Computed values

r²SCAN molecular dynamics gives one impact of a neutral 50 eV Ar atom on Ge(100)-(2×1):Cl with one Cl per dimer Ge atom (normal incidence (polar angle 0°), aim point 0.1 Å from the centre of the widest inter-atomic gap at the top, impact parameters 0.09 Å to Ge 2.6 Å below the top and 1.91 Å to Ge 4.0 Å below the top, slab temperature 0 K) (remark: the slab is thin for this impact; one trajectory, not a mean) a largest depth attained by Ar along the inward normal from the uppermost host atom (negative above it) of 1.41 angstrom. r²SCAN molecular dynamics gives one impact of a neutral 25 eV Ar atom on trimethylsilylated α-cristobalite SiO2(101) (2.4 OSiMe3/nm², 2.4 OH/nm²) (perpendicular incidence, aimed 0.1 Å off the highest Si atom, path 0.87 Å from H (2.2 Å above the top) and 1.28 Å from C (1.2 Å above the top), substrate at 0 K) (remark: one trajectory, not a mean) a largest depth attained by Ar along the inward normal from the uppermost host atom (negative above it) of -1.31 angstrom, a r_min(projectile–C) over the trajectory of 2.14 angstrom, a r_min(projectile–H) over the trajectory of 1.52 angstrom, a r_min(projectile–O) over the trajectory of 3.15 angstrom and a r_min(projectile–Si) over the trajectory of 1.64 angstrom. r²SCAN molecular dynamics gives one impact of a neutral 35 eV Ar atom on single free-standing layer of hexagonal BN (incident along the normal, aimed at a point 0.1 Å from the highest B atom, on a line that passes 0.10 Å from B at the top and 1.38 Å from N at the top, slab at 0 K) (remark: one trajectory, not a mean) a largest depth attained by Ar along the inward normal from the uppermost host atom (negative above it) of -0.60 angstrom, a r_min(projectile–B) over the trajectory of 1.31 angstrom, a r_min(projectile–N) over the trajectory of 1.89 angstrom, a highest single-atom boron recoil energy in the target of 9.66 eV and a highest single-atom nitrogen recoil energy in the target of 4.54 eV. RPBE molecular dynamics predicts that one impact of a neutral 50 eV Ar atom on bare MgO(100) (incident along the normal, aimed at a point 0.1 Å from the highest atom, which is O, on a line that passes 0.09 Å from O at the top and 0.10 Å from Mg 2.1 Å below the top, slab at 0 K) (remark: not checked against measurements; one trajectory, not a mean) has a largest depth attained by Ar along the inward normal from the uppermost host atom (negative above it) of 0.53 angstrom and a maximum recoil energy of any slab atom of 20.80 eV. r²SCAN molecular dynamics predicts that one impact of a neutral 15 eV Ar atom on rearranged form of amorphous Al2O3 with F (incident along the normal, on a line that passes 1.32 Å from F 0.7 Å above the top and 1.45 Å from Al 0.5 Å below the top, slab at 0 K) (remark: one trajectory, not a mean; a learned potential made the glass) has a largest depth attained by Ar along the inward normal from the uppermost host atom (negative above it) of 0.00 angstrom, a r_min(projectile–Al) over the trajectory of 2.29 angstrom, a r_min(projectile–F) over the trajectory of 1.90 angstrom, a r_min(projectile–O) over the trajectory of 2.00 angstrom, a highest single-atom aluminum recoil energy in the target of 0.86 eV and a highest single-atom oxygen recoil energy in the target of 2.20 eV. RPBE molecular dynamics gives one impact of a neutral 50 eV Ar atom on GaN(0001) with three Cl for every four top Ga atoms (normal incidence, impact parameter 1.42 Å to Cl (1.8 Å above the top) and 0.16 Å to Ga (0.1 Å below the top), slab at 0 K) (remark: not checked against measurements; one trajectory, not a mean) a largest depth attained by Ar along the inward normal from the uppermost host atom (negative above it) of -0.68 angstrom and a maximum recoil energy of any slab atom of 9.45 eV.